Calculated properties

HSE run on GaAl5N5Sb [R3] finished: theoretical band gap Eg = 1.81 eV